First-principles data

When Cs3KPb2O6 (Pm) is calculated with PBE+D3 (remark: doubtful: it includes the strain energy of another functional's geometry), the energy of mixing from Cs2PbO3 and K2PbO3 in the Cmcm structure is 5.961 meV/atom.
When CsKPbO3 (P21/m) is calculated with PBE+D3 (remark: doubtful: it includes the strain energy of another functional's geometry), the energy of mixing from Cs2PbO3 and K2PbO3 in the Cmcm structure is -20.46 meV/atom.